Calculated properties

[r2SCAN+rVV10] InAs0.111Sb0.889 [F-43m], random alloy: atomic volume = 33.9 A^3/atom